Simulation summary

Al<sub>8</sub>Mn<sub>4</sub>Tm (I4/mmm, No. 139); r²SCAN; mean Bader effective charge Q<sub>B</sub> of Tm: 1.49 e; mean Bader effective charge Q<sub>B</sub> of Mn: -1.27 e; mean Bader effective charge Q<sub>B</sub> of Al: 0.45 e
Pd2Bi3 (R-3c); r2SCAN+rVV10; mean Bader effective charge Q<sub>B</sub> of Pd: -0.50 e; mean Bader effective charge Q<sub>B</sub> of Bi: 0.33 e
AlSe (P6<sub>3</sub>mc, No. 186); r2SCAN+rVV10; mean Bader effective charge Q<sub>B</sub> of Se: -1.49 e
MnNiSe<sub>4</sub> (P2/m, No. 10); r2SCAN+rVV10; mean Bader effective charge Q<sub>B</sub> of Ni: 0.53 e; mean Bader effective charge Q<sub>B</sub> of Mn: 1.13 e; mean Bader effective charge Q<sub>B</sub> of Se: -0.41 e
Np<sub>3</sub>AcRb<sub>4</sub>O<sub>12</sub> (C2/m, No. 12); r2SCAN+U; mean Bader effective charge Q<sub>B</sub> of Rb: 0.85 e; mean Bader effective charge Q<sub>B</sub> of Ac: 2.32 e; mean Bader effective charge Q<sub>B</sub> of Np: 2.78 e; mean Bader effective charge Q<sub>B</sub> of O: -1.17 e
CaY2Zn2 (Cmcm); r²SCAN; mean Bader effective charge Q<sub>B</sub> of Ca: 1.28 e; mean Bader effective charge Q<sub>B</sub> of Y: 0.91 e; mean Bader effective charge Q<sub>B</sub> of Zn: -1.54 e
SnGaCa<sub>2</sub> (P2<sub>1</sub>/m, No. 11); r²SCAN; mean Bader effective charge Q<sub>B</sub> of Ca: 1.37 e; mean Bader effective charge Q<sub>B</sub> of Ga: -1.22 e; mean Bader effective charge Q<sub>B</sub> of Sn: -1.51 e
C12H7N3OS (Cc); r2SCAN+rVV10; mean Bader effective charge Q<sub>B</sub> of C: 0.34 e; mean Bader effective charge Q<sub>B</sub> of H: 0.09 e; mean Bader effective charge Q<sub>B</sub> of O: -1.22 e; mean Bader effective charge Q<sub>B</sub> of N: -1.29 e; mean Bader effective charge Q<sub>B</sub> of S: 0.30 e
Ag<sub>5</sub>OF<sub>4</sub> (I4/m, No. 87); r²SCAN; mean Bader effective charge Q<sub>B</sub> of Ag: 0.79 e; mean Bader effective charge Q<sub>B</sub> of O: -0.97 e; mean Bader effective charge Q<sub>B</sub> of F: -0.74 e
CuIrSc<sub>2</sub> (P4/mmm, No. 123); r²SCAN; mean Bader effective charge Q<sub>B</sub> of Sc: 1.58 e; mean Bader effective charge Q<sub>B</sub> of Ir: -1.87 e; mean Bader effective charge Q<sub>B</sub> of Cu: -1.29 e
IrRu<sub>5</sub>Ti<sub>6</sub> (Immm, No. 71); r²SCAN; mean Bader effective charge Q<sub>B</sub> of Ti: 1.47 e; mean Bader effective charge Q<sub>B</sub> of Ru: -1.38 e; mean Bader effective charge Q<sub>B</sub> of Ir: -1.92 e
C<sub>4</sub>H<sub>12</sub>F<sub>2</sub>Ga<sub>2</sub>N<sub>2</sub>O<sub>8</sub>P<sub>2</sub> (P-1, No. 2); r2SCAN+rVV10; mean Bader effective charge Q<sub>B</sub> of F: -0.77 e